DFT results

A sheet of SnBiSbTe4 was studied in r²SCAN (remark: doubtful), where its E_vac − E_CBM equals 4.2 eV.